DFT results

formula & case & theory & remark & result \\
\hline
bare tungsten(110) & reaction [C4H9S]* + AlEt3 → Et* + [C4H9S]AlEt2 (AlEt3 = triethylaluminium) at a full inhibitor layer of butanethiol (bound by BuSH → C4H9S* + ½ H2; 6.1 per nm²), less one molecule per cell,, 1.48 nm² supercell, gas pressure 10 Pa & transition-state theory on r2SCAN+rVV10 & not checked against measurements; from a constrained structure, not a true saddle; the reference layer relaxed to a lower form; the separated products may be too high; with estimated vibrations & base-10 logarithm of the per-site net rate in s⁻¹ at 150 °C, assuming no competing reactions -15.5; base-10 logarithm of the per-site net rate in s⁻¹ at 250 °C, assuming no competing reactions -11.7; base-10 logarithm of the per-site net rate in s⁻¹ at 350 °C, assuming no competing reactions -9.1 \\
monoclinic HfO2(001) (aminated, bridging NH2: 3.8 nm⁻², bridging OH: 3.8 nm⁻²) & reaction Ru(tmm)(CO)3 → Ru(tmm)(CO)2* + CO (Ru(tmm)(CO)3 = tricarbonyl(trimethylenemethane)ruthenium), slab cell with a surface area of 1.06 nm² & optB88-vdW//r2SCAN+rVV10 & not checked against measurements; the slab has a lower form & reaction energy from the separated reactants to the adsorbed products 0.44 eV; reaction energy between isolated reactants and isolated products 0.79 eV; reaction energy from the separated reactants to the separated products, with the surface annealed 0.68 eV; reaction energy for desorption of the gaseous product 0.34 eV \\
bare TiN(100) slab & reaction RuCpEt(CO)2 → Ru(C5H5)(CO)2* + Et* (RuCpEt(CO)2 = dicarbonyl(cyclopentadienyl)(ethyl)ruthenium) at a full inhibitor layer of acetylacetone (enol) (bound by Hacac → C5H7O2* + ½ H2; 3.4 per nm²), 1.78 nm² supercell, gas pressure 10 Pa & transition-state theory on optB88-vdW//r2SCAN+rVV10 & not checked against measurements; from a constrained structure, not a true saddle; its electronic state is in doubt; with estimated vibrations & log10(k/s⁻¹) from the adsorbed state at 250 °C -34.4 \\
amorphous SiO2 film surface with an areal OH density of 4.1/nm² & H2 adsorbed on a full inhibitor layer of CF3COOH (bound by CF3COOH + OH* → C2O2F3* + H2O; 3.4 per nm²), 1.45 nm² supercell, gas pressure 10 Pa & transition-state theory on r2SCAN+rVV10 & this method missed its lab check on layers' densities and losses; one patch of a glass that a learned potential made; the slab has a lower form & log10 of the equilibrium site occupancy (fraction of sites) by the intact molecule at 250 °C, neglecting reactions -7.4 \\